First-principles data

## OH-terminated α-cristobalite SiO2(101) (4.9 single silanols/nm²), etch step (*O)2SiF2 + HCl(g) → (*O)SiClF2 + *OH (HCl breaking the Si-O back bond; once the site has reacted with 1 HF), 1.63 nm² cell
r2SCAN+rVV10 results
Bader charge of the reacting Si atom at the transition state: 3.33 e
Bader charge of the reacting O atom at the transition state: -1.57 e
Bader charge of the reacting Cl atom at the transition state: -0.64 e
Bader charge of the reacting H atom at the transition state: 0.58 e

## interstitial Cl in amorphous InGaZnO4, mean over sites, Fermi level at the conduction band minimum, against ½Cl2
HISS results
remark: a learned potential made the glass; not checked against measurements
formation energy in charge state -1: -1.21 eV

## amorphous HfO2 surface with an OH density of 6.7 nm⁻², reaction O-H* + Hf(NMe2)4 → O-Hf(NMe2)3* + HNMe2 (Hf(NMe2)4 = tetrakis(dimethylamido)hafnium) at a full inhibitor layer of hexamethyldisilazane (bound by SiMe3(NHSiMe3) + H* → SiC3H9* + SiC3H11N; 2.5 per nm²), 1.19 nm² cell
r2SCAN+rVV10 results
remark: one patch of a glass that a learned potential made
Bader charge of the reacting O atom at the transition state: -1.32 e
Bader charge of the reacting H atom at the transition state: 0.58 e
Bader charge of the reacting Hf atom at the transition state: 2.48 e
Bader charge of the reacting N atom at the transition state: -1.23 e

## O2* → 2 O* on O-precovered Ru(0001) (11.8 O/nm²), 1.02 nm² cell
RPBE//rev-vdW-DF2 results
reaction barrier measured from the adsorbed reactant: 0.19 eV
reverse reaction barrier with respect to separately adsorbed products: 2.75 eV